DFT results

crystal & case & method & F$_{restoring}$ on SiF$_{3}$ at t = 264.44 fs [eV/Å] \\
\hline
initially bare Si(100), with buckled dimers (p(2×2)), then modified (added F: 13.5 per nm²) & recoil ejection of SiF3 from the surface, kick along the outward normal to the group SiF3 as a whole, which has 1 Si-Si bond to the surface and whose Si lies 1.24 Å below the highest atom, 1.18 nm² cell at 0 K, one trajectory after a recoil of 4.865 eV & r2SCAN molecular dynamics & -0.03 \\